First-principles data

NaSb in P21/c, n-type conduction by HSE06 + spin-orbit coupling -> Seebeck coefficient at 300 K (doping 1e+18 per cm³) -414 μV/K, Seebeck coefficient at 300 K (doping 1e+19 per cm³) -225 μV/K, Seebeck coefficient at 300 K (doping 1e+20 per cm³) -88 μV/K, Seebeck coefficient at 300 K (doping 1e+21 per cm³) -36 μV/K
CaO8V2Zr in I-4m2, n-type conduction by r2SCAN + spin-orbit coupling -> Seebeck coefficient at 300 K (doping 1e+18 per cm³) -492 μV/K, Seebeck coefficient at 300 K (doping 1e+19 per cm³) -296 μV/K, Seebeck coefficient at 300 K (doping 1e+20 per cm³) -122 μV/K, Seebeck coefficient at 300 K (doping 1e+21 per cm³) -32 μV/K
LiNbO3-type magnesium metastannate, n-type conduction by HSE06 + spin-orbit coupling -> Seebeck coefficient at 300 K (doping 1e+18 per cm³) -348 μV/K, Seebeck coefficient at 300 K (doping 1e+19 per cm³) -163 μV/K, Seebeck coefficient at 300 K (doping 1e+20 per cm³) -46 μV/K
samarium vanadate (SmVO4) in I41/a, hole-type charge carriers by r2SCAN + spin-orbit coupling -> Seebeck coefficient at 300 K (doping 1e+18 per cm³) 738 μV/K, Seebeck coefficient at 300 K (doping 1e+19 per cm³) 540 μV/K, Seebeck coefficient at 300 K (doping 1e+20 per cm³) 344 μV/K, Seebeck coefficient at 300 K (doping 1e+21 per cm³) 163 μV/K
O9Te4 in R-3, hole-type charge carriers by HSE06 + spin-orbit coupling -> Seebeck coefficient at 300 K (doping 1e+18 per cm³) 693 μV/K, Seebeck coefficient at 300 K (doping 1e+19 per cm³) 495 μV/K, Seebeck coefficient at 300 K (doping 1e+20 per cm³) 297 μV/K, Seebeck coefficient at 300 K (doping 1e+21 per cm³) 111 μV/K
GeO6Pt2 in C2/m, n-type conduction by HSE06 + spin-orbit coupling -> Seebeck coefficient at 300 K (doping 1e+18 per cm³) -503 μV/K, Seebeck coefficient at 300 K (doping 1e+19 per cm³) -307 μV/K, Seebeck coefficient at 300 K (doping 1e+20 per cm³) -133 μV/K, Seebeck coefficient at 300 K (doping 1e+21 per cm³) -53 μV/K
copper thiophosphate (Cu3PS4) in I-42m, n-type conduction by r2SCAN + spin-orbit coupling (remark: The undoped crystal's own electrons and holes change the coefficient by 10 μV/K or more up to 10¹⁸ per cm³ at 900 K, and the second set's often at heavier doping and lower temperature too. Those values hang on the gap, and on giving electrons and holes the same relaxation time. r2SCAN usually makes a gap too narrow. HSE06 gives these bands a gap of 2.11 eV) -> Seebeck coefficient at 300 K (doping 1e+18 per cm³) -503 μV/K, Seebeck coefficient at 300 K (doping 1e+19 per cm³) -308 μV/K, Seebeck coefficient at 300 K (doping 1e+20 per cm³) -136 μV/K, Seebeck coefficient at 300 K (doping 1e+21 per cm³) -55 μV/K
Nb3O24Y11 in P1, hole-type charge carriers by HSE06 + spin-orbit coupling (remark: The holes are so heavy that they may hop rather than move in bands, which the calculation assumes) -> Seebeck coefficient at 300 K (doping 1e+18 per cm³) 738 μV/K, Seebeck coefficient at 300 K (doping 1e+19 per cm³) 540 μV/K, Seebeck coefficient at 300 K (doping 1e+20 per cm³) 341 μV/K, Seebeck coefficient at 300 K (doping 1e+21 per cm³) 139 μV/K
CuGeNO in Pmc21, hole-type charge carriers by r2SCAN + spin-orbit coupling (remark: The undoped crystal's own electrons and holes change the coefficient by 10 μV/K or more up to 10¹⁸ per cm³ at 900 K, and the second set's often at heavier doping and lower temperature too. Those values hang on the gap, and on giving electrons and holes the same relaxation time. r2SCAN usually makes a gap too narrow. HSE06 gives these bands a gap of 2.30 eV) -> Seebeck coefficient at 300 K (doping 1e+18 per cm³) 582 μV/K, Seebeck coefficient at 300 K (doping 1e+19 per cm³) 384 μV/K, Seebeck coefficient at 300 K (doping 1e+20 per cm³) 192 μV/K, Seebeck coefficient at 300 K (doping 1e+21 per cm³) 42 μV/K
GeP4SiZn2 in I-4, hole-type charge carriers by r2SCAN + spin-orbit coupling -> Seebeck coefficient at 300 K (doping 1e+18 per cm³) 507 μV/K, Seebeck coefficient at 300 K (doping 1e+19 per cm³) 318 μV/K, Seebeck coefficient at 300 K (doping 1e+20 per cm³) 159 μV/K, Seebeck coefficient at 300 K (doping 1e+21 per cm³) 48 μV/K
Be2Ge2AsP3 in C2, electrons by r2SCAN + spin-orbit coupling (remark: The undoped crystal's own electrons and holes change the coefficient by 10 μV/K or more up to 10¹⁸ per cm³ at 900 K, and the second set's often at heavier doping and lower temperature too. Those values hang on the gap, and on giving electrons and holes the same relaxation time. r2SCAN usually makes a gap too narrow. HSE06 gives these bands a gap of 1.44 eV) -> Seebeck coefficient at 300 K (doping 1e+18 per cm³) -428 μV/K, Seebeck coefficient at 300 K (doping 1e+19 per cm³) -238 μV/K, Seebeck coefficient at 300 K (doping 1e+20 per cm³) -93 μV/K, Seebeck coefficient at 300 K (doping 1e+21 per cm³) -35 μV/K
InO6TeY in P-31c, hole-type charge carriers by r2SCAN + spin-orbit coupling (remark: The holes are so heavy that they may hop rather than move in bands, which the calculation assumes) -> Seebeck coefficient at 300 K (doping 1e+18 per cm³) 805 μV/K, Seebeck coefficient at 300 K (doping 1e+19 per cm³) 606 μV/K, Seebeck coefficient at 300 K (doping 1e+20 per cm³) 408 μV/K, Seebeck coefficient at 300 K (doping 1e+21 per cm³) 214 μV/K
CaMg2Sb2 in P-3m1, holes by HSE06 + spin-orbit coupling -> Seebeck coefficient at 300 K (doping 1e+18 per cm³) 349 μV/K, Seebeck coefficient at 300 K (doping 1e+19 per cm³) 175 μV/K, Seebeck coefficient at 300 K (doping 1e+20 per cm³) 73 μV/K
Cu2MgSe3SiTe in Cm, hole-type charge carriers by HSE06 + spin-orbit coupling -> Seebeck coefficient at 300 K (doping 1e+18 per cm³) 455 μV/K, Seebeck coefficient at 300 K (doping 1e+19 per cm³) 266 μV/K, Seebeck coefficient at 300 K (doping 1e+20 per cm³) 127 μV/K, Seebeck coefficient at 300 K (doping 1e+21 per cm³) 70 μV/K
Ag2CdSnTe4 in I-42m, electrons by HSE06 + spin-orbit coupling -> Seebeck coefficient at 300 K (doping 1e+18 per cm³) -164 μV/K, Seebeck coefficient at 300 K (doping 1e+19 per cm³) -73 μV/K, Seebeck coefficient at 300 K (doping 1e+20 per cm³) -56 μV/K
BaCaGeS4 in P21/m, hole-type charge carriers by r2SCAN + spin-orbit coupling -> Seebeck coefficient at 300 K (doping 1e+18 per cm³) 567 μV/K, Seebeck coefficient at 300 K (doping 1e+19 per cm³) 371 μV/K, Seebeck coefficient at 300 K (doping 1e+20 per cm³) 191 μV/K, Seebeck coefficient at 300 K (doping 1e+21 per cm³) 44 μV/K